Computed values

We ran PET-MAD-S 1.6 (machine-learned potential) on tetragonal PbTiO3 in P4mm (-2.4% biaxial strain in the (001) plane) and found that its strain energy per atom is 5.492 meV/atom and its avg. in-plane stress (+ = tension) is -3.096 GPa. When Ag in Fm-3m (-3% biaxial strain in the (001) plane) is calculated with r2SCAN (remark: doubtful), the strain energy per atom is 7.268 meV/atom. We ran CHGNet 0.3.0+D3(BJ) (machine-learned potential) on the gallium nitride GaN (-1.5% biaxial strain parallel to (0001)) and found that its strain energy per atom is 5.017 meV/atom and its avg. in-plane stress (+ = tension) is -4.718 GPa. We ran PBEsol on hexagonal Li₃P (-1% biaxial strain parallel to (0001)) and found that its strain energy per atom is 1.443 meV/atom and its avg. in-plane stress (+ = tension) is -1.320 GPa. We ran PET-OMAD-S (machine-learned potential) on zinc-blende InP in F-43m (+1.5% biaxial strain in the (111) plane, other dimensions held) and found that its strain energy per atom is 5.486 meV/atom and its avg. in-plane stress (+ = tension) is 2.238 GPa. We ran MEAM (force field) on the aluminum nitride AlN (uniaxially strained by +1.2% along [11̄00]) and found that its strain energy per atom is 0.869 meV/atom and its longitudinal stress in uniaxial tension (+) or compression (−) is 2.233 GPa. We ran PET-OMat-S+D3(BJ) (machine-learned potential) on zinc-blende CdS (uniaxially strained by +1.2% along [111]) and found that its strain energy per atom is 0.791 meV/atom and its longitudinal stress in uniaxial tension (+) or compression (−) is 0.831 GPa. We ran CHGNet 0.3.0 (machine-learned potential) on L12 PdCu3 in Pm-3m (+1.6% biaxial strain in the (001) plane) and found that its strain energy per atom is 1.405 meV/atom and its avg. in-plane stress (+ = tension) is 1.054 GPa. We ran PET-OMat-S (machine-learned potential) on rock-salt SrSe in Fm3̄m (+3% biaxial strain parallel to (001)) and found that its strain energy per atom is 15.74 meV/atom and its avg. in-plane stress (+ = tension) is 2.512 GPa. We ran AM05 on ordered Sc₀.₅Al₀.₅N in R3̄m (-1.6% biaxial strain parallel to (0001)) and found that its strain energy per atom is 9.460 meV/atom and its avg. in-plane stress (+ = tension) is -9.628 GPa. We ran PET-OMAD-S (machine-learned potential) on intermetallic Li₃Au in Fm3̄m (uniaxially strained by +1.5% along [001]) and found that its strain energy per atom is 0.087 meV/atom and its longitudinal stress in uniaxial tension (+) or compression (−) is 0.106 GPa. When B3 ZnO (uniaxially strained by +2% along [001]) is calculated with PET-MAD-S 1.6+D3(BJ) (machine-learned potential), the strain energy per atom is 0.693 meV/atom and the longitudinal stress in uniaxial tension (+) or compression (−) is 1.035 GPa.